Cs2SeCl6 (space group Fm-3m)
functional: r2SCAN+rVV10
calculated density: 3.48 g cm⁻³
energy above the lowest-energy combination of other phases: -120 meV/atom
energy of cohesion: 2.80 eV per atom

rutile MgF2 (space group P42/mnm)
functional: r2SCAN
calculated density: 3.18 g cm⁻³
energy above the lowest-energy combination of other phases: -3803 meV/atom
energy of cohesion: 4.99 eV per atom
lab value: density 3.177 g/cm³ (sellaite, X-ray), cohesive energy 336.82 kcal/mol (single crystal, atomization enthalpy at 298.15 K)

GaInMnO₄ (space group R3m)
functional: r2SCAN+U
calculated density: 5.96 g cm⁻³
energy above the lowest-energy combination of other phases: 24 meV/atom

F₆MnPd (space group R-3)
functional: r2SCAN+U
calculated density: 4.55 g cm⁻³
energy above the lowest-energy combination of other phases: -12 meV/atom

lithium hydride (space group I-43d)
functional: PBE
calculated density: 0.68 g cm⁻³
energy above the lowest-energy combination of other phases: 109 meV/atom
energy of cohesion: 2.25 eV per atom
lab value: LiH (Fm-3m): density 0.77 g/cm³ (293 K, approximate), cohesive energy 467.56 kJ/mol (298 K)

BeSiTi (space group P-6m2)
functional: PBE
calculated density: 3.69 g cm⁻³
energy above the lowest-energy combination of other phases: 5 meV/atom
energy of cohesion: 5.06 eV per atom
density of states at the Fermi level: 0.23 per eV per atom

CsO₆SbTe (space group Imma)
functional: r2SCAN
calculated density: 5.93 g cm⁻³
energy above the lowest-energy combination of other phases: -85 meV/atom
energy of cohesion: 4.03 eV per atom

LiAuI4 (space group Pc)
functional: optB86b-vdW
calculated density: 5.81 g cm⁻³
energy above the lowest-energy combination of other phases: 30 meV/atom